Calculated properties

LaAs2 (P21/c), (10-2) surface, ending in As over LaAs
functional: r2SCAN+rVV10
direction-averaged surface stress (tensile positive): 1.3 N/m

SnSrBaSe4 (Ama2), (010)-oriented surface, outermost layer a half layer of Ba, subsurface Se
functional: r2SCAN+rVV10
direction-averaged surface stress (tensile positive): 0.0 N/m

tetragonal perovskite SnTiO3 (P4mm), (110)-oriented surface, outermost layer a half layer of O, subsurface TiSnO
functional: DFT-r2SCAN
direction-averaged surface stress (tensile positive): -1.8 N/m

Ru2CeSi2 (I4/mmm), (101)-oriented surface, outermost layer Si, subsurface Ru
functional: DFT-r2SCAN
direction-averaged surface stress (tensile positive): 1.4 N/m

ZnPtEr (Pnma), (001)-oriented surface, outermost layer Er, subsurface Pt
functional: DFT-r2SCAN
direction-averaged surface stress (tensile positive): 0.2 N/m

Ni2B (I4/mcm), (110)-oriented surface, outermost layer a half layer of Ni, subsurface Ni
functional: DFT-r2SCAN
direction-averaged surface stress (tensile positive): 2.5 N/m

fibrous red P (P-1), (-111) surface, ending in 12 P over P
functional: r2SCAN+rVV10
direction-averaged surface stress (tensile positive): 0.0 N/m

Ti5CN4 (Immm), (010)-oriented surface, outermost layer Ti5CN4, subsurface Ti5CN4
functional: DFT-r2SCAN
direction-averaged surface stress (tensile positive): 4.2 N/m

Sr4LiB3N6 (Im-3m), (100)-oriented surface, outermost layer a half layer of Sr, subsurface N
functional: DFT-r2SCAN
remark: The ionisation energy lies outside the usual range, so it may be wrong
direction-averaged surface stress (tensile positive): -0.1 N/m

Y3Co3Al (Cmcm), (010) surface, ending in 2 Y over Co
functional: DFT-r2SCAN
direction-averaged surface stress (tensile positive): 1.7 N/m

Zr8Pd3Zn (P4/mmm), (001) surface, ending in half a plane of Pd over Zr, Zr, Pd, Zr, Zr and Zn
functional: DFT-r2SCAN
direction-averaged surface stress (tensile positive): 1.2 N/m

NiB (I41/amd), (110) surface, ending in NiB over NiB
functional: DFT-r2SCAN
direction-averaged surface stress (tensile positive): 5.6 N/m

ZnCaSrSbAs (Cmc2_1), (130)-oriented surface, outermost layer Ca, subsurface Zn
functional: r2SCAN+rVV10
direction-averaged surface stress (tensile positive): 0.4 N/m

GaAuTi6 (Pm-3), (111)-oriented surface, outermost layer a half layer of Au, subsurface 3 Ti
functional: DFT-r2SCAN
direction-averaged surface stress (tensile positive): 1.4 N/m

In3Rb2 (I4/mmm), (102)-oriented surface, outermost layer RbIn2, subsurface Rb2In2
functional: DFT-r2SCAN
direction-averaged surface stress (tensile positive): 0.1 N/m

OsSr2H6 (Fm-3m), (111)-oriented surface, outermost layer Sr, subsurface 3 H
functional: DFT-r2SCAN
direction-averaged surface stress (tensile positive): 1.1 N/m

NbHfC2 (R-3m), (10-14)-oriented surface, outermost layer NbHfC2, subsurface NbHfC2
functional: DFT-r2SCAN
direction-averaged surface stress (tensile positive): 3.6 N/m

Ti2InC (P63/mmc), (10-10) surface, ending in In (out of Ti2In) over 2 Ti (out of Ti2In) and 2 C
functional: DFT-r2SCAN
direction-averaged surface stress (tensile positive): 1.6 N/m

BiTlTe2 (R-3m), (0001)-oriented surface, outermost layer a half layer of Tl, subsurface Te
functional: r2SCAN+rVV10
direction-averaged surface stress (tensile positive): 0.4 N/m

Pt4Ti2HfSb4 (I-42m), (001)-oriented surface, outermost layer a half layer of HfSb2, subsurface 2 Pt
functional: DFT-r2SCAN
direction-averaged surface stress (tensile positive): 0.7 N/m

Fe2Ba2N3 (Cmce), (010)-oriented surface, outermost layer a half layer of N, subsurface Ba
functional: DFT-r2SCAN
direction-averaged surface stress (tensile positive): 0.3 N/m

La2Ni3 (Cmce), (010) surface, ending in La over Ni
functional: DFT-r2SCAN
direction-averaged surface stress (tensile positive): 1.3 N/m

Re3MgLa5O16 (P-1), (112)-oriented surface, outermost layer 2 O, subsurface O
functional: DFT-r2SCAN
direction-averaged surface stress (tensile positive): 0.8 N/m

CuYSi (P6_3/mmc), (10-12)-oriented surface, outermost layer CuSi, subsurface 2 Y
functional: DFT-r2SCAN
direction-averaged surface stress (tensile positive): 1.5 N/m